A neutral Ti antisite on the Pd site (Ti_Pd) in Ti2Pd2GaBi (space group #122) (24 atoms/cell) was studied in RS-DDH, where its calculated electronic gap between occupied and empty levels equals 0.000 eV, its total spin magnetic moment of the cell equals 4 μB and its maximum atom-resolved spin moment equals 1.020 μB.
Within hybrid DFT (HSE06), C substituting for Sn (site 4 of 6) in SiSn (space group Pmm2) (16.7% C) is found to have a calculated electronic gap between occupied and empty levels of 0.000 eV.
Within hybrid DFT (HSE06), Ru substituting for Sn in CaSnO3 (space group R-3) (1 in 8) is found to have a calculated electronic gap between occupied and empty levels of 2.332 eV, a total spin magnetic moment of the cell of 2 μB and a maximum atom-resolved spin moment of 1.382 μB.
Cl incorporated on the S sublattice (Cl_S) (site 2 of 3) in Cd3HgS3Te (space group #25) (16.7% Cl substitution) was studied in OFR2, where its calculated electronic gap between occupied and empty levels equals 0.000 eV.
Te substituting for Se (next to 2 Pd and 1 Sn) in PdSnSe4 (space group C2/m) (1 in 24) was studied in HSE06+D3(BJ), where its calculated electronic gap between occupied and empty levels equals 0.134 eV.
Bi incorporated on the Sb sublattice (Bi_Sb) in NaHgPbSb (space group #216) (1 of 8 replaced) was studied in DFT (r2SCAN), where its calculated electronic gap between occupied and empty levels equals 0.062 eV.
Cr incorporated on the In sublattice (Cr_In) (site 1 of 2) in ε-indium(II) selenide (25% Cr substitution) was studied in BEEF-vdW (remark: doubtful: the moment doesn't fit the electron count, so bands are partly filled on this k-mesh), where its calculated electronic gap between occupied and empty levels equals 0.000 eV.
Within PBEsol0, the neutral Zn vacancy (V_Zn) in ZnGa2S2Te2 (space group #1) (35 atoms/cell) is found to have a calculated electronic gap between occupied and empty levels of 1.753 eV.
Within BLYP, Hf2C (space group Fd-3m) is found to have a calculated electronic gap between occupied and empty levels of 0.000 eV.
Within hybrid DFT (HSE06), neutral interstitial Ga (Ga_i) in In5GaP3As3 (space group #6) (24 atoms/cell) is found to have a calculated electronic gap between occupied and empty levels of 0.000 eV.
Within DFT (r2SCAN), vanadium incorporated on the Te sublattice in a sheet of Ti2TeSe6 (1 of 5 replaced) is found to have a calculated electronic gap between occupied and empty levels of 0.175 eV.
Co incorporated on the Mg sublattice (Co_Mg) in akimotoite (magnesium metasilicate) (1 of 8 replaced) was studied in WC, where its calculated electronic gap between occupied and empty levels equals 0.479 eV.
Within hybrid DFT (HSE06), Sb incorporated on the Se sublattice (Sb_Se) in Cd2Zn2S3Se (space group #3) (1 of 4 replaced) is found to have a calculated electronic gap between occupied and empty levels of 0.770 eV, a total spin magnetic moment of the cell of 1 μB and a maximum atom-resolved spin moment of 0.278 μB.
The neutral Au vacancy (V_Au) in CrAuSe4 (space group #10) (24 atoms/cell) was studied in M06, where its calculated electronic gap between occupied and empty levels equals 0.000 eV.
Within SG4, a neutral Hg antisite on the Te site (Hg_Te) (next to 3 Hg and 1 Zn) in MgHg2ZnTe4 (space group #160) (32 atoms/cell) is found to have a calculated electronic gap between occupied and empty levels of 0.094 eV.
Within DD-r²SCANH, the neutral O vacancy (V_O) (2-fold site) in BaTl2Cr2O8 (space group #166) (26 atoms/cell) is found to have a calculated electronic gap between occupied and empty levels of 3.366 eV, a total spin magnetic moment of the cell of 2 μB and a maximum atom-resolved spin moment of 1.542 μB.